DFT results

crystal, space group, case, functional, result
Co₅Al, #189, P = 2 GPa, GGA-PBEsol, volume 10.6 Å³/atom
VCo, #221, -, HSE03, computed band gap 0.00 eV